Crystal	Symmetry	Case	Theory	Remark	Electron effective mass [m₀]
Nb2SbO7F	Cmmm	-	TASK	-	0.35
Rb3NbCO8	Cm	-	mTASK	doubtful	7.57
Ba2AuO2I	R-3m	-	LAK	-	0.61
Y3ScO6	R3	+1.6% uniaxial strain along [0001], other dimensions held	PBEsol	doubtful	1.69
kyanite (Al2SiO5)	-	-1% biaxial strain in the (001) plane	PBEsol	doubtful: a label or description may not fit the structure that was computed	0.41
Be3Zn2CdSe3Te3	Cm	-	r2SCAN	-	0.21
Ba2SrZr3O9	Pmm2	-	SCAN	doubtful: the result may have an error that comes from the set-up or the analysis	0.53
BiBr3	R-3	-	HLE17	-	1.04
SrPtH4	Immm	+2.25% shear strain between [001] and [100]	revTPSS	-	0.28
YLuH2O2S2	Pm	-	TASK	-	1.38
BaYLiTe3	P21/m	on the lattice of BaYLiSe3	HSE06	-	0.34
C4Cl3CoO4Pb	R3	-	mBJ	-	5.39
Cs2RbFeF6	I4/m	-	PBEsol	doubtful	8.38
Ge6H18F2N2Pd	C2/m	-	rVV10	-	1.01
C3H9Br2IO	C2/c	-	HSE06	doubtful: the k-points may have missed a band edge, or a crossing of bands	2.92
BaPbSn2O6	Amm2	+0.5% biaxial strain in the (001) plane	r2SCAN	-	0.29
YScSe2O6F2	Pm	+0.8% biaxial strain in the (010) plane	r2SCAN	doubtful	2.34
BaMgAsO4F	C2/c	-	PBEsol	-	0.47
montroydite (HgO)	Pnma	-2.4% uniaxial strain along [010]	LDA	-	1.12
CdZrSi2O7	C2	-4.5% uniaxial strain along [100], other dimensions held	PBEsol	-	0.54
TiSn4S10	P-3m1	-	r²SCAN+rVV10	doubtful	1.08
MgLa2O4	Cmce	-	LAK	-	1.14
BaSrCa2Te8	P422	-	HLE17	-	0.48
C6N4	P21/c	+1.6% biaxial strain in the (010) plane	GLLB-SC	-	1.59